Relaxed structures from a DFT study of Pt on W's site at the 1/2⟨111⟩ 71° mixed dislocation in W (Im-3m)

They can include metastable forms and reference structures, such as a clean host or a free molecule. Learned potentials proposed many of the starting structures, and made any amorphous part.

The defect in the dipole's cell (PtW608), relaxed in PBEsol with the first 411 atoms held:
609
Lattice="37.532 0 -0.4553 1.2473 31.2353 0.4388 0 0 8.1959" pbc="T T T"
W 36.922 8.81 -0.157
W 25.342 1.913 -0.13
W 33.29 2.059 -0.055
W 29.279 4.149 -0.1
W 21.42 4.219 -0.142
W 37.208 4.397 -0.07
W 25.363 6.362 -0.116
W 33.159 6.452 -0.11
W 17.566 6.561 -0.118
W 29.231 8.595 -0.12
W 21.526 8.669 -0.101
W 17.797 11.057 -0.054
W 37.399 0.061 0.01
W 13.908 8.953 -0.039
W 6.756 9.249 0.12
W 10.371 11.446 0.058
W 6.653 13.708 0.131
W 2.994 11.273 0.212
W 22.564 31.059 0.244
W 3.523 6.744 0.343
W 30.574 30.956 0.372
W 3.838 2.419 0.469
W 34.691 28.949 0.456
W 7.911 0.322 0.568
W 7.907 4.784 0.565
W 15.943 0.062 0.672
W 20.04 2.066 0.737
W 11.978 2.424 0.666
W 35.546 11.012 0.735
W 27.98 1.911 0.811
W 24.043 4.155 0.781
W 31.907 4.207 0.823
W 16.131 4.413 0.751
W 27.957 6.356 0.797
W 20.171 6.474 0.792
W 35.771 6.537 0.798
W 12.288 6.76 0.789
W 24.091 8.611 0.802
W 31.803 8.641 0.783
W 16.423 8.842 0.838
W 20.313 10.959 0.836
W 35.968 2.169 0.872
W 12.826 11.303 0.92
W 16.62 13.393 0.892
W 16.709 17.959 0.935
W 9.076 9.259 1.008
W 9.16 13.718 0.997
W 12.926 15.843 0.955
W 9.161 18.182 1.005
W 5.337 20.39 1.029
W 12.977 20.359 0.983
W 1.452 22.523 1.033
W 16.852 22.491 0.982
W 9.16 22.655 1.008
W 13.052 24.835 1.013
W 5.264 24.85 1.003
W 1.271 26.945 0.972
W 17.036 26.93 1.043
W 9.16 27.111 1.008
W 5.193 29.272 0.968
W 13.122 29.267 1.047
W 5.451 11.428 1.072
W 1.678 13.475 1.123
W 5.385 15.907 1.051
W 1.591 18.018 1.079
W 21.138 28.942 1.104
W 1.912 8.925 1.174
W 25.244 30.956 1.188
W 2.36 4.516 1.311
W 6.277 6.861 1.318
W 33.258 31.059 1.315
W 2.561 0.18 1.399
W 6.558 2.53 1.437
W 37.383 29.07 1.386
W 10.575 0.283 1.526
W 14.682 2.297 1.61
W 10.719 4.663 1.593
W 22.698 1.971 1.667
W 30.627 1.967 1.747
W 26.66 4.128 1.707
W 18.784 4.309 1.671
W 34.549 4.293 1.742
W 22.768 6.404 1.702
W 30.556 6.389 1.712
W 14.949 6.658 1.708
W 26.66 8.584 1.707
W 18.968 8.748 1.732
W 34.368 8.715 1.682
W 11.452 9.096 1.848
W 15.3 11.17 1.795
W 15.421 15.735 1.838
W 7.911 11.514 1.931
W 11.654 13.638 1.864
W 7.902 15.95 1.929
W 11.69 18.141 1.892
W 15.507 20.279 1.878
W 7.886 20.421 1.924
W 4.017 22.598 1.932
W 11.729 22.629 1.912
W 15.649 24.765 1.923
W 7.863 24.883 1.917
W 3.912 27.032 1.891
W 11.777 27.084 1.933
W 7.839 29.327 1.903
W 4.376 9.074 2.019
W 4.16 13.613 1.998
W 4.102 18.114 1.963
W 15.78 29.173 1.978
W 19.877 31.177 2.043
W 0.517 11.131 2.072
W 27.909 30.916 2.146
W 0.861 6.637 2.158
W 35.952 31.177 2.249
W 5.245 0.282 2.342
W 1.129 2.289 2.257
W 5.096 4.655 2.27
W 9.261 2.533 2.429
W 13.256 0.18 2.469
W 17.369 2.176 2.541
W 9.531 6.867 2.54
W 25.342 1.913 2.602
W 29.279 4.149 2.632
W 21.42 4.219 2.59
W 13.451 4.529 2.555
W 25.363 6.362 2.616
W 33.159 6.452 2.622
W 17.566 6.561 2.614
W 29.231 8.595 2.612
W 21.526 8.669 2.631
W 36.922 8.81 2.575
W 37.399 0.061 2.742
W 33.29 2.059 2.677
W 37.208 4.397 2.662
W 13.908 8.953 2.693
W 17.797 11.057 2.678
W 14.137 13.515 2.74
W 10.371 11.446 2.79
W 10.42 15.925 2.807
W 14.206 18.062 2.78
W 6.628 18.173 2.849
W 10.435 20.409 2.82
W 6.588 22.644 2.835
W 14.294 22.57 2.815
W 2.66 24.786 2.824
W 10.456 24.877 2.831
W 6.541 27.09 2.815
W 2.529 29.18 2.769
W 10.478 29.326 2.844
W 6.756 9.249 2.852
W 2.994 11.273 2.944
W 6.653 13.708 2.863
W 2.88 15.809 2.904
W 2.798 20.323 2.869
W 14.401 27.02 2.856
W 18.451 29.062 2.905
W 22.564 31.059 2.976
W 3.523 6.744 3.075
W 30.574 30.956 3.104
W 3.838 2.419 3.201
W 34.69 28.949 3.188
W 7.911 0.322 3.3
W 7.907 4.784 3.297
W 15.943 0.062 3.404
W 11.978 2.424 3.398
W 27.98 1.911 3.543
W 20.04 2.066 3.469
W 24.043 4.155 3.513
W 16.131 4.413 3.483
W 27.957 6.356 3.529
W 20.171 6.474 3.524
W 35.771 6.537 3.53
W 12.288 6.76 3.521
W 24.091 8.611 3.534
W 31.803 8.641 3.515
W 35.546 11.012 3.467
W 35.968 2.169 3.604
W 31.907 4.207 3.555
W 16.423 8.842 3.57
W 20.313 10.959 3.568
W 16.62 13.393 3.624
W 9.076 9.259 3.741
W 12.826 11.303 3.652
W 9.16 13.718 3.729
W 12.926 15.843 3.687
W 16.709 17.959 3.667
W 9.161 18.182 3.737
W 12.977 20.359 3.715
W 16.852 22.491 3.714
W 9.16 22.655 3.74
W 13.052 24.835 3.745
W 5.264 24.85 3.735
W 1.271 26.945 3.704
W 9.16 27.111 3.74
W 5.193 29.272 3.7
W 5.451 11.428 3.804
W 5.385 15.907 3.783
W 1.591 18.018 3.811
W 5.337 20.39 3.761
W 1.452 22.523 3.765
W 17.036 26.93 3.775
W 21.138 28.942 3.835
W 13.122 29.267 3.779
W 1.912 8.925 3.906
W 1.678 13.475 3.855
W 25.244 30.956 3.92
W 2.36 4.516 4.043
W 6.277 6.861 4.05
W 33.258 31.059 4.047
W 2.561 0.18 4.131
W 37.383 29.07 4.118
W 6.558 2.53 4.169
W 10.576 0.283 4.258
W 14.682 2.297 4.342
W 10.719 4.663 4.325
W 22.698 1.971 4.399
W 26.66 4.128 4.439
W 18.784 4.309 4.403
W 22.768 6.404 4.434
W 30.556 6.389 4.444
W 14.949 6.658 4.44
W 26.66 8.584 4.439
W 34.368 8.715 4.414
W 30.627 1.967 4.479
W 34.549 4.293 4.474
W 18.968 8.748 4.464
W 15.3 11.17 4.526
W 11.452 9.096 4.58
W 11.655 13.638 4.596
W 15.421 15.735 4.57
W 11.69 18.141 4.624
W 15.507 20.279 4.61
W 11.729 22.629 4.644
W 7.863 24.883 4.649
W 3.912 27.032 4.623
W 7.839 29.327 4.635
W 7.911 11.514 4.663
W 4.16 13.613 4.73
W 7.902 15.95 4.661
W 4.102 18.114 4.695
W 7.886 20.421 4.656
W 4.017 22.598 4.664
W 15.649 24.765 4.655
W 11.777 27.084 4.665
W 15.78 29.173 4.71
W 4.376 9.074 4.751
W 0.517 11.131 4.804
W 19.877 31.177 4.775
W 0.861 6.637 4.89
W 27.908 30.916 4.878
W 1.129 2.289 4.989
W 5.096 4.655 5.002
W 35.952 31.177 4.981
W 5.245 0.282 5.074
W 13.256 0.18 5.201
W 9.261 2.533 5.161
W 25.342 1.913 5.334
W 17.369 2.176 5.273
W 21.42 4.219 5.322
W 13.451 4.529 5.287
W 25.363 6.362 5.348
W 17.566 6.561 5.346
W 9.53 6.866 5.272
W 29.231 8.595 5.344
W 36.922 8.81 5.307
W 33.29 2.059 5.409
W 29.279 4.149 5.364
W 37.207 4.397 5.394
W 33.159 6.452 5.354
W 21.526 8.669 5.363
W 13.908 8.953 5.425
W 17.797 11.057 5.41
W 37.399 0.061 5.474
W 10.371 11.446 5.522
W 14.137 13.515 5.472
W 10.42 15.925 5.539
W 14.206 18.062 5.511
W 14.294 22.57 5.547
W 6.541 27.09 5.547
W 2.529 29.18 5.501
W 6.756 9.249 5.584
W 6.653 13.708 5.595
W 2.88 15.809 5.636
W 6.628 18.173 5.581
W 2.798 20.323 5.601
W 10.435 20.409 5.552
W 6.588 22.644 5.567
W 2.66 24.786 5.556
W 10.456 24.877 5.563
W 14.401 27.02 5.588
W 18.451 29.062 5.637
W 10.478 29.326 5.576
W 2.994 11.273 5.676
W 22.564 31.059 5.708
W 3.523 6.744 5.807
W 30.574 30.956 5.836
W 3.838 2.419 5.933
W 34.69 28.949 5.92
W 7.911 0.322 6.032
W 7.907 4.784 6.029
W 15.943 0.062 6.136
W 11.978 2.424 6.13
W 20.04 2.066 6.201
W 24.043 4.155 6.245
W 16.131 4.413 6.215
W 31.803 8.641 6.246
W 35.546 11.012 6.199
W 27.98 1.911 6.275
W 35.968 2.169 6.336
W 31.907 4.207 6.287
W 27.957 6.356 6.261
W 20.171 6.474 6.256
W 35.771 6.537 6.262
W 12.288 6.76 6.253
W 24.091 8.611 6.266
W 16.423 8.842 6.302
W 20.313 10.959 6.3
W 12.826 11.303 6.384
W 16.62 13.393 6.356
W 12.926 15.843 6.419
W 16.709 17.959 6.399
W 12.977 20.359 6.447
W 16.852 22.491 6.446
W 1.271 26.945 6.436
W 5.193 29.272 6.432
W 9.076 9.26 6.472
W 5.451 11.428 6.536
W 9.16 13.718 6.46
W 5.385 15.907 6.515
W 1.591 18.018 6.543
W 9.161 18.182 6.469
W 5.337 20.39 6.493
W 1.452 22.523 6.497
W 9.16 22.655 6.472
W 13.052 24.835 6.477
W 5.264 24.85 6.467
W 17.036 26.93 6.507
W 9.16 27.111 6.472
W 13.122 29.267 6.511
W 1.912 8.925 6.638
W 1.678 13.475 6.587
W 21.138 28.942 6.567
W 25.244 30.956 6.652
W 2.36 4.516 6.775
W 6.277 6.861 6.782
W 33.258 31.059 6.779
W 2.561 0.18 6.863
W 6.558 2.53 6.901
W 37.383 29.07 6.85
W 10.575 0.283 6.99
W 22.698 1.971 7.132
W 14.682 2.297 7.074
W 18.784 4.309 7.135
W 10.719 4.663 7.057
W 34.368 8.715 7.146
W 30.627 1.967 7.211
W 26.66 4.128 7.171
W 34.549 4.293 7.206
W 22.768 6.404 7.166
W 30.556 6.389 7.176
W 14.949 6.658 7.172
W 26.66 8.584 7.171
W 18.968 8.748 7.196
W 11.452 9.096 7.312
W 15.3 11.17 7.259
W 11.654 13.638 7.328
W 15.421 15.735 7.302
W 15.507 20.279 7.342
W 7.911 11.514 7.395
W 7.902 15.95 7.393
W 4.102 18.114 7.427
W 11.69 18.141 7.356
W 7.886 20.421 7.388
W 4.017 22.598 7.396
W 11.729 22.629 7.376
W 15.649 24.765 7.387
W 7.863 24.883 7.381
W 3.912 27.032 7.355
W 11.777 27.084 7.397
W 15.78 29.173 7.442
W 7.839 29.327 7.367
W 4.376 9.074 7.483
W 0.517 11.131 7.536
W 4.16 13.613 7.462
W 19.877 31.177 7.507
W 0.861 6.637 7.622
W 27.909 30.916 7.61
W 1.129 2.289 7.721
W 5.096 4.655 7.734
W 35.952 31.177 7.713
W 5.245 0.282 7.806
W 13.256 0.18 7.933
W 9.261 2.532 7.893
W 17.369 2.176 8.005
W 13.451 4.529 8.019
W 9.531 6.866 8.004
W 14.137 13.515 8.204
W 14.206 18.062 8.244
W 2.529 29.18 8.234
W 10.42 15.925 8.271
W 6.628 18.173 8.313
W 2.798 20.323 8.333
W 10.435 20.409 8.284
W 6.588 22.644 8.299
W 14.294 22.57 8.279
W 2.66 24.786 8.288
W 10.456 24.877 8.295
W 14.401 27.02 8.32
W 6.541 27.09 8.279
W 10.478 29.326 8.308
W 2.88 15.809 8.368
W 18.451 29.062 8.369
W 33.022 10.917 -0.154
W 36.726 13.341 -0.213
W 25.386 10.831 -0.106
W 29.191 13.065 -0.135
W 21.614 13.178 -0.066
W 26.285 24.363 0.179
W 22.369 26.71 0.158
W 26.559 28.705 0.285
W 30.726 26.585 0.445
W 35.302 20.108 0.644
W 34.959 24.603 0.556
W 35.433 15.554 0.69
W 31.658 17.63 0.721
W 31.441 22.161 0.7
W 27.934 10.818 0.79
W 24.129 13.096 0.822
W 31.719 13.123 0.751
W 27.918 15.286 0.785
W 24.168 17.604 0.845
Pt 27.909 19.654 0.781
W 20.399 15.503 0.875
W 20.522 20.07 0.917
W 24.372 22.139 0.861
W 20.872 24.582 1.005
W 25.099 26.578 1.121
W 29.261 28.707 1.278
W 29.545 24.37 1.391
W 33.46 26.722 1.404
W 37.804 20.227 1.524
W 33.907 22.315 1.543
W 37.581 24.701 1.461
W 34.229 13.222 1.635
W 37.92 15.684 1.57
W 34.142 17.763 1.593
W 30.482 10.849 1.685
W 22.844 10.881 1.73
W 26.659 13.056 1.709
W 30.436 15.33 1.664
W 26.636 17.479 1.733
W 30.407 19.819 1.661
W 26.734 22.006 1.701
W 19.111 13.28 1.779
W 22.894 15.397 1.757
W 19.202 17.846 1.821
W 22.996 19.935 1.792
W 19.399 22.397 1.874
W 23.53 24.477 1.924
W 19.689 26.826 1.963
W 23.843 28.814 2.048
W 27.913 26.453 2.149
W 31.982 28.821 2.245
W 36.144 26.841 2.33
W 36.431 22.429 2.418
W 32.294 24.493 2.372
W 36.726 13.341 2.519
W 32.939 15.431 2.542
W 36.628 17.898 2.474
W 32.834 19.969 2.511
W 25.385 10.829 2.626
W 33.022 10.916 2.578
W 29.192 13.066 2.597
W 25.392 15.299 2.646
W 29.154 17.559 2.56
W 25.483 19.79 2.622
W 29.066 21.959 2.588
W 21.613 13.176 2.666
W 17.91 15.62 2.722
W 21.687 17.724 2.703
W 21.916 22.286 2.749
W 18.024 20.183 2.768
W 18.254 24.678 2.831
W 26.28 24.386 2.913
W 22.37 26.71 2.892
W 26.56 28.706 3.018
W 30.722 26.582 3.175
W 34.958 24.602 3.289
W 35.431 15.555 3.421
W 35.302 20.108 3.378
W 31.441 22.173 3.436
W 27.934 10.819 3.521
W 31.718 13.124 3.483
W 27.92 15.288 3.518
W 31.658 17.626 3.451
W 27.918 19.73 3.533
W 24.131 13.099 3.556
W 20.401 15.505 3.606
W 24.168 17.605 3.58
W 20.52 20.07 3.648
W 24.374 22.141 3.588
W 20.872 24.58 3.736
W 25.102 26.578 3.858
W 29.261 28.708 4.009
W 29.529 24.369 4.12
W 33.459 26.722 4.135
W 37.581 24.701 4.193
W 37.92 15.685 4.302
W 34.141 17.765 4.325
W 37.805 20.226 4.257
W 33.906 22.313 4.276
W 30.482 10.849 4.417
W 26.658 13.055 4.442
W 34.229 13.222 4.367
W 30.431 15.342 4.387
W 26.663 17.523 4.449
W 30.366 19.811 4.381
W 26.746 21.979 4.434
W 22.843 10.881 4.462
W 19.112 13.28 4.511
W 22.893 15.395 4.49
W 23.005 19.936 4.514
W 19.202 17.846 4.552
W 19.399 22.397 4.606
W 23.534 24.481 4.654
W 19.69 26.826 4.694
W 23.841 28.814 4.78
W 27.913 26.453 4.882
W 31.982 28.82 4.977
W 36.429 22.428 5.15
W 32.295 24.496 5.106
W 36.144 26.841 5.062
W 36.625 17.897 5.205
W 32.816 19.965 5.246
W 33.022 10.916 5.309
W 29.192 13.064 5.328
W 36.725 13.342 5.251
W 32.94 15.429 5.274
W 29.165 17.532 5.314
W 29.063 21.989 5.329
W 25.386 10.831 5.358
W 21.614 13.179 5.398
W 25.405 15.324 5.378
W 21.685 17.725 5.435
W 25.452 19.793 5.38
W 17.911 15.62 5.454
W 18.024 20.182 5.499
W 21.915 22.286 5.48
W 26.302 24.362 5.647
W 18.255 24.678 5.563
W 22.37 26.709 5.623
W 26.56 28.706 5.75
W 30.723 26.586 5.904
W 34.958 24.602 6.021
W 35.303 20.108 6.109
W 31.717 13.125 6.213
W 27.917 15.288 6.248
W 35.431 15.555 6.154
W 31.658 17.63 6.181
W 27.9 19.728 6.227
W 31.44 22.162 6.168
W 27.934 10.819 6.254
W 24.13 13.098 6.286
W 20.4 15.505 6.339
W 24.168 17.601 6.31
W 24.373 22.152 6.321
W 20.522 20.07 6.379
W 20.872 24.581 6.468
W 25.103 26.575 6.586
W 29.261 28.708 6.741
W 29.552 24.391 6.854
W 37.581 24.701 6.925
W 33.459 26.723 6.867
W 37.921 15.685 7.034
W 37.805 20.226 6.988
W 33.905 22.313 7.008
W 30.483 10.847 7.148
W 34.23 13.22 7.099
W 30.444 15.316 7.12
W 34.139 17.764 7.057
W 30.336 19.808 7.139
W 22.843 10.881 7.194
W 26.659 13.058 7.173
W 19.111 13.279 7.242
W 22.895 15.397 7.222
W 26.673 17.549 7.202
W 22.986 19.939 7.248
W 26.744 21.946 7.176
W 19.2 17.847 7.284
W 19.397 22.397 7.338
W 23.535 24.478 7.389
W 19.689 26.826 7.426
W 23.841 28.815 7.512
W 27.911 26.452 7.614
W 31.981 28.819 7.71
W 32.299 24.493 7.837
W 36.145 26.841 7.794
W 36.626 17.897 7.937
W 36.429 22.429 7.881
W 32.94 15.431 8.007
W 29.192 17.488 8.029
W 32.824 19.965 7.968
W 25.4 15.312 8.102
W 25.41 19.8 8.1
W 29.076 22.017 8.062
W 17.911 15.619 8.186
W 21.684 17.724 8.167
W 18.025 20.183 8.232
W 21.913 22.288 8.213
W 18.255 24.678 8.295
